DFT results

GFN1-xTB (tight binding) gives Si₅C₃Ge₂ [I-4m2, No. 119] (under biaxial strain of -1.5% in the (001) plane) a density of states within about 0.2 eV of the Fermi level of 0.145 states/eV per atom.

DFT-LDA gives InSc₇N₈ [C2/m, No. 12] (+2.25% axial strain in the [010] direction) an electron effective mass of 0.28 electron masses.

GGA-PBE gives lithium thioindate (LiInS₂) [P3m1, No. 156] a bulk modulus of 32 GPa.

PET-MAD-S 1.6 (machine-learned potential) gives WNbTa₂Se₈ [P2/m, No. 10] a shear modulus (Hill average) of 56.42 GPa, a Young's modulus (Hill average) of 125.6 GPa, a Poisson's ratio (Hill average) of 0.113, a longitudinal speed of sound in a polycrystal of 4.037 km/s, a transverse speed of sound in a polycrystal of 2.666 km/s and an elastic Debye temperature of 309.4 K.

PBE0@PBE gives fluorite calcium fluoride a theoretical band gap of 10.23 eV. In the lab, CaF2 (Fm-3m) shows a band gap of 12.0 eV (fluorite).

DFT-LDA gives Al₂SeTe₂ [R-3m, No. 166] a formation energy of -0.49 eV per atom.

optB88-vdW gives HfZrC2 [R-3m] (+3% shear strain between [1-100] and [0001]) a density of states within about 0.2 eV of the Fermi level of 0.143 states/eV per atom, an energy relative to the unstrained cell of 6.685 meV/atom and a shear stress of 5.570 GPa.

rVV10 gives SnSi₃C₂Ge₂ [P3m1, No. 156] a lattice constant a of 3.202 Å, a lattice constant c of 15.06 Å, a density of 4.622 g/cm³ and a mean distance to the nearest neighbour of 2.167 Å.

GGA-PBEsol predicts that Mo₃HfN₄ [P-3m1, No. 164] (shear strain of +4.5% between the [1-100] and [0001] directions) has a mean distance to the nearest neighbour of 2.141 Å, a shortest distance from N to its first shell of neighbours of 2.121 Å and a longest distance from N to its first shell of neighbours of 2.271 Å.

HSE gives YInAlN3 [C2/m] a theoretical band gap of 2.64 eV.

r²SCAN gives Sn₂VHfS₈ [C2/m, No. 12] (in the unit cell of TiVSn₂S₈) a magnetic moment of 0.09 μB per atom.

HSE06@PBE gives a two-dimensional structure of Sb₂SeTe₂ (+1.2% in-plane biaxial strain) (remark: doubtful) an electron affinity of 4.04 eV.

LAK predicts that Sn₄AuIn₄Cu [C2, No. 5] has a density of states within about 0.2 eV of the Fermi level of 0.361 states/eV per atom.

GGA-PBE predicts that a two-dimensional structure of TaHfSe₄ (ε_yy = +2%, other strain components zero, y in-plane and ⊥ shortest lattice vector) has a mean distance to the nearest neighbour of 2.638 Å, a height between the outermost atoms of 3.225 Å, a shortest distance from Ta to its first shell of neighbours of 2.630 Å and a longest distance from Ta to its first shell of neighbours of 2.631 Å.

GGA-PBEsol gives WC-type molybdenum mononitride (under biaxial strain of -1.5% in the (0001) plane) a theoretical band gap of 0.00 eV. Experiment gives unstrained MoN (phase not stated) a band gap of 0 eV (a metal, no gap).

MACE-MPA-0 (machine-learned potential) gives InAlN₂ [Cm, No. 8] a volume of 13.1 Å³ per atom.

GGA-PBE predicts that Zr₂SrBaO₆ [P4/mmm, No. 123] (remark: doubtful) has a hole mass (harmonic mean over directions) of 1.244 m_e.

rev-vdW-DF2 gives SnGeSe₂ [Pmc2₁, No. 26] (under biaxial strain of -0.5% in the (001) plane) (remark: doubtful) an electron effective mass of 0.22 electron masses.

PET-OMAD-S (machine-learned potential) gives Pb₃Si₅ [Amm2, No. 38] (in the unit cell of Sn₃Si₅) (remark: without LO-TO splitting) a highest zone-center phonon of 465 cm⁻¹.

HSE06@PBE predicts that potassium hexabromostannate (K₂SnBr₆) [P4/mnc, No. 128] has a theoretical band gap of 2.64 eV.

GGA-PBE gives Nb₃TaC₄ [Pmm2, No. 25] a formation energy of -0.47 eV per atom.

PET-OMat-S (machine-learned potential) predicts that Al₈EuBa [Cmmm, No. 65] has a shear modulus (Hill average) of 27.04 GPa and a Young's modulus (Hill average) of 69.55 GPa.

optB88-vdW predicts that GaHgS₂Cl [P2/m, No. 10] (remark: doubtful: it relaxed to a cell whose proportions differ from the given one's by over 8%) has a volume of 24.3 Å³ per atom.

SevenNet-0 (machine-learned potential) predicts that HgTaO3 [Pm-3m] has a lowest optical phonon at the zone centre (negative if imaginary) of -112.3 cm⁻¹.